Compound & Space group & System & Functional & Remark & Result \\
\hline
YSc3Al4Pb4 & Cm & - & r²SCAN & - & average DOS within approximately ±0.4 eV of the Fermi level 0.408 states/eV per atom \\
intermetallic Pt$_{2}$Co$_{4}$AlGa$_{5}$ & I4/mmm & - & r²SCAN+rVV10 & - & average DOS within approximately ±0.4 eV of the Fermi level 0.343 states/eV per atom \\
Ag2Cu3Al2 & C2/m & - & AM05 & - & average DOS within approximately ±0.4 eV of the Fermi level 0.255 states/eV per atom \\
CaCu$_{2}$O$_{3}$ (calcium copper oxide) & Pmmn & - & BEEF-vdW & - & average DOS within approximately ±0.4 eV of the Fermi level 0.319 states/eV per atom \\
Bi$_{3}$Mn$_{6}$Se$_{2}$S & C2/m & - & HSEsol & not the ground state & average DOS within approximately ±0.4 eV of the Fermi level 0.193 states/eV per atom; spin polarization around the Fermi energy 17.08 %; largest local spin magnetic moment μ$_{spin}$ 4.535 μ_B; energy relative to the composition-weighted average of Mn$_{2}$BiS and Mn$_{2}$BiSe in their R$\bar{3}$m forms 2.360 meV per atom \\
Ti2Co3NiAl6 & I4mm & - & LDA & - & average DOS within approximately ±0.4 eV of the Fermi level 0.651 states/eV per atom \\
Ga$_{2}$In$_{4}$N$_{3}$As$_{3}$ & P3m1 & - & PBEsol & - & average DOS within approximately ±0.4 eV of the Fermi level 0.137 states/eV per atom; polycrystalline shear modulus in the Voigt-Reuss-Hill approximation 26.79 GPa; VRH-averaged elastic modulus E 72.50 GPa; elastic constant C$_{11}$ 116.0 GPa; elastic constant C$_{12}$ 66.51 GPa; elastic constant C$_{13}$ 52.51 GPa \\
ZrTiB4 & P6/mmm & 1 + 1 superlattice & N12 & - & average DOS within approximately ±0.4 eV of the Fermi level 0.133 states/eV per atom; free-carrier plasma energy averaged over all directions 3.883 eV; basal-plane Drude plasma energy ħω_p 4.089 eV; c-axis Drude plasma frequency 3.432 eV; directionally averaged resistivity–mean free path product 22.70 10⁻¹⁶ Ω m²; basal-plane resistivity scaling figure of merit (ρ$_{0λ}$) 19.91 10⁻¹⁶ Ω m² \\
Ti2TaMoNb2C6 & C2 & -0.5% biaxial strain in the (001) plane & HSE06 & - & average DOS within approximately ±0.4 eV of the Fermi level 0.252 states/eV per atom; strain energy 1.105 meV per atom; average in-plane stress (σ$_{xx}$ + σ$_{yy}$)/2 (tensile > 0) -3.429 GPa \\
LiCo$_{2}$Ge (lithium cobalt germanide) & I4/mmm & - & r²SCAN & - & average DOS within approximately ±0.4 eV of the Fermi level 0.616 states/eV per atom \\
intermetallic PtCu$_{5}$ & P2/m & - & LDA & - & average DOS within approximately ±0.4 eV of the Fermi level 0.314 states/eV per atom \\
intermetallic Mn$_{5}$FeAl$_{3}$ & Fmm2 & - & r²SCAN & doubtful: a missing or small moment may come from starting with too little spin, or none & average DOS within approximately ±0.4 eV of the Fermi level 0.793 states/eV per atom; polycrystalline shear modulus in the Voigt-Reuss-Hill approximation 139.3 GPa; VRH-averaged elastic modulus E 346.2 GPa; highest Gamma-point phonon wavenumber of the calculated cell 393.2 cm-1; energy relative to the composition-weighted average of Mn$_{2}$Al and Fe$_{2}$Al in their I4/mmm forms 68.13 meV per atom \\